{"compound": "Ba3V2Se8", "space_group": "R-3m", "method": "r²SCAN+SOC", "remark": "The undoped crystal's own electrons and holes change the coefficient by 10 μV/K or more up to 10¹⁸ per cm³ at 900 K, and the second set's often at heavier doping and lower temperature too. Those values hang on the gap, and on giving electrons and holes the same relaxation time. r2SCAN usually makes a gap too narrow. HSE06 gives these bands a gap of 1.50 eV", "S (undoped, τ ∝ 1/DOS, 600 K) [μV K⁻¹]": 812, "S (undoped, τ ∝ 1/DOS, 900 K) [μV K⁻¹]": 538}
{"compound": "Ba₂MgBiSb", "space_group": "Cmc2₁, No. 36", "method": "r²SCAN+SOC", "remark": "The undoped crystal's own electrons and holes change the coefficient by 10 μV/K or more up to 10¹⁸ per cm³ at 900 K, and the second set's often at heavier doping and lower temperature too. Those values hang on the gap, and on giving electrons and holes the same relaxation time. r2SCAN usually makes a gap too narrow. HSE06 gives these bands a gap of 0.82 eV", "S (undoped, τ ∝ 1/DOS, 600 K) [μV K⁻¹]": -236, "S (undoped, τ ∝ 1/DOS, 900 K) [μV K⁻¹]": -202}
{"compound": "LiSi₂B", "space_group": "P4₂/nmc, No. 137", "method": "r²SCAN+SOC", "S (undoped, τ ∝ 1/DOS, 900 K) [μV K⁻¹]": 688}
{"compound": "Cd₂TeS", "space_group": "R3m, No. 160", "method": "r²SCAN+SOC", "remark": "The undoped crystal's own electrons and holes change the coefficient by 10 μV/K or more up to 10¹⁹ per cm³ at 600 K and up to 10¹⁹ at 900 K, and the second set's often at heavier doping and lower temperature too. Those values, of which some even have their sign reversed, hang on the gap, and on giving electrons and holes the same relaxation time. r2SCAN usually makes a gap too narrow. HSE06 gives these bands a gap of 0.59 eV", "S (undoped, τ ∝ 1/DOS, 300 K) [μV K⁻¹]": -368, "S (undoped, τ ∝ 1/DOS, 600 K) [μV K⁻¹]": -208, "S (undoped, τ ∝ 1/DOS, 900 K) [μV K⁻¹]": -156}